{"formula": "the Σ9 (110) twist grain boundary in fcc Ir", "xc": "RPBE", "remark": "not checked against measurements; the cut leaves faces that lie above the crystal's plain ones", "W_sep [J m⁻²]": 3.66}
{"formula": "Gd-doped tetragonal (P42/nmc) ZrO2 with Gd on 18.8% of cation sites and compensating vacancies on 4.69% of O sites", "case": "zero stress, one Zr26Gd6O61 special quasirandom structure (SQS)", "xc": "r2SCAN meta-GGA", "remark": "not checked against measurements; the tetragonal cell has distorted in this method; nearer to cubic than to tetragonal; 4f levels left out", "calculated band gap (counting any defect levels) [eV]": 4.25}
{"formula": "Ta(OEt)5 adsorbed on α-cristobalite SiO2(101) with 4.9 single silanols per nm²", "case": "coverage 0.61 per nm², intact", "xc": "HSE06-D3//r2SCAN+rVV10", "remark": "the same calculation in r2SCAN+rVV10 missed its lab check; counts from the monomer, though the vapour can be largely dimers", "E_ads (negative for stable adsorption) [eV]": -1.61}
{"formula": "gas-phase dissociative ionization e⁻ + GeHMe2Cl → GeHMeCl + CH3⁺ + 2 e⁻", "xc": "PBE0-D3(BJ)//ωB97X-D3(BJ)", "remark": "not checked against measurements", "0 K thermochemical limit for the reaction [eV]": 13.30}
{"formula": "a-InGaZnO4 at a low density of 4.75 g/cm³", "case": "O atom (bonded to 2 In and 1 Zn; 2.99 Å from the defect) at an O vacancy holding one H (charge -1; as H on metal; the missing O was bonded to 2 In and 1 Ga; nearest metals Ga at 1.8 Å, In at 2.2 Å, Zn at 2.7 Å, Ga at 3.0 Å and In at 3.2 Å)", "xc": "LAK on r2SCAN geometries", "remark": "such values missed their lab check; a learned potential made the glass; it may ionize in a larger cell; metals trap two of the electrons, and in HSE06 such forms are almost never as stable as charge +1", "oxygen-17 quadrupolar coupling C_Q [MHz]": 5.09}
{"formula": "an N dangling bond (backed by three Ga) near the interface of Al2SiO5 on GaN(0001)", "case": "1.2 Å into the GaN from interface 2, the N face, (000-1), of GaN against Al2SiO5", "xc": "HSE06 hybrid DFT", "remark": "one site in one model; this method failed its lab check on Si and SiC", "0/-1 CTL referenced to the VBM of amorphous Al2SiO5 [eV]": 2.60, "E_c − E(0/-1), amorphous Al2SiO5 [eV]": 3.11}
{"formula": "bare GaAs(110) following chlorine adsorption, 13.3 × 10¹⁴ cm⁻² Cl added", "case": "reaction HCl(g) → Cl(surface) + 1/2 H2(g), A = 1.35 nm² per surface cell", "xc": "RPBE//r2SCAN+rVV10", "remark": "r2SCAN+rVV10 missed its lab check on metals; a rebuilt layer, which a real surface needn't reach", "coverage-averaged reaction energy, 0 → this coverage [eV]": -0.29}
{"formula": "gaseous Mo(NtBu)2H⁻", "case": "triplet, anion of: bis(tert-butylimido)hydridomolybdenum", "xc": "B2GP-PLYP-D3(BJ)//ωB97X-D3(BJ)", "remark": "the singlet is spin-contaminated, so the true gap may differ much; a ground state's spin is unsure", "singlet–triplet electronic energy gap (E_S − E_T) [eV]": 0.08}
{"formula": "AlN(10-10) terminated by Al–NH2 and N–H groups (one per surface Al and N, respectively)", "case": "reaction N-AlMe(OiPr)* + N → N-Al(OiPr)(CH2)* + NH (hydrogen abstraction by a radical; following N-H* + AlMe2(OiPr) → N-AlMe(OiPr)* + CH4; the grafted Al is bonded to one N and one NH2 of the surface), lateral cell size 0.93 nm²", "xc": "r2SCAN+rVV10", "remark": "not checked against measurements; no other adsorption site was searched", "adsorption energy prior to reaction (negative values indicate binding) [eV]": -0.19}
{"formula": "dimerized silicon (100)-(2×1) with one Si–H bond per dimer atom", "case": "reaction Si-H* + TaCl5 → Si-TaCl4* + HCl (ligand exchange on a hydrogen-ended surface), lateral cell size 1.18 nm²", "xc": "HSE06-D3(BJ)//r2SCAN+rVV10", "remark": "not checked against measurements", "adsorption energy prior to reaction (negative values indicate binding) [eV]": -1.00, "energy of reaction ΔE_r (reactants and products both separated) [eV]": 0.16, "net energy change for adsorption plus surface reaction, starting from separated reactants and excluding product desorption [eV]": 0.01, "desorption energy E_des of the gaseous product [eV]": 0.15}
{"formula": "the reaction CH3CH2C(O)CCHCCHCH* → CH3CH2C(O)CCHC* + C2H2* on Mo(110)", "xc": "r2SCAN+rVV10//rev-vdW-DF2", "remark": "not checked against measurements", "ΔE_rxn (species adsorbed separately) [eV]": -0.66}
{"formula": "polar orthorhombic (Pca21) Hf0.5Zr0.5O2 with Mo on 12.5% of the cation sites and compensating vacancies on 6.25% of the cation sites", "case": "stress-free, one quasi-random Zr14Hf12Mo4O64 cell, single domain, axis 1 the long one and 3 along the polarization as counted from fluorite", "xc": "DFT-LDA", "remark": "not checked against measurements; uncertain, as one strain is very soft", "piezoelectric coefficient d31 [pm/V]": -20.4, "piezoelectric coefficient d32 [pm/V]": 0.5, "piezoelectric coefficient d15 [pm/V]": -12.3, "piezoelectric coefficient d24 [pm/V]": 5.4}
{"formula": "Si-Br cleavage reaction between the HF2⁻ anion and halogen-etched silicon in aqueous media (cluster model: Si(SiH3)3-Br)", "case": "with 3 extra explicit water molecules and 1 M etchant, via an associative route", "xc": "LC-ωPBE-D3(BJ)/SMD//B3LYP-D4", "remark": "this method missed its lab check; rough, as its top isn't a saddle", "activation free energy at 25 °C (largest rise from the reactants or any earlier minimum) [kJ mol⁻¹]": 50.4, "log10 of the Eyring rate constant per bond (s⁻¹) at 25 °C and 1 M etchant": 4.0}
{"formula": "V,N-codoped polar orthorhombic HfO2 (Pca2₁) with V on 6.25% of cation sites and N on 3.12% of anion sites", "case": "zero stress, one Hf30V2O62N2 special quasirandom structure (SQS)", "xc": "r2SCAN meta-GGA", "remark": "not checked against measurements", "average high-frequency dielectric constant ε_∞": 4.91}
{"formula": "a-HfO2 slab with 6.7 surface OH per nm²", "case": "reaction Ru(PhEt)(Et-chd) → Ru(PhEt)* + Et-chd (Ru(PhEt)(Et-chd) = (1-ethyl-1,4-cyclohexadiene)(ethylbenzene)ruthenium), surface cell area 1.19 nm², p = 10 Pa", "xc": "transition-state theory on rev-vdW-DF2//r2SCAN+rVV10", "remark": "this method missed its lab check on sticking probabilities; a higher saddle may lie on the way; a lower path may exist; a structure isn't fully relaxed; crowded by its periodic images; one patch of a glass that a learned potential made; the saddle may be that of another motion; with estimated vibrations", "log10 of the net turnover frequency in s⁻¹ at 150 °C, neglecting competing reactions": -22.2, "log10 of the net turnover frequency in s⁻¹ at 250 °C, neglecting competing reactions": -18.5, "log10 of the net turnover frequency in s⁻¹ at 350 °C, neglecting competing reactions": -16.0, "log10 of the net turnover frequency in s⁻¹ at 450 °C, neglecting competing reactions": -14.1}
{"formula": "diamond (C)", "case": "substitutional Se, most stable geometry for each charge state", "xc": "HSE06 hybrid DFT", "remark": "it may have changed its form", "(+1/0) charge transition level above the VBM at +1% strain under uniaxial stress along [110], most favorable defect orientation [eV]": 3.568}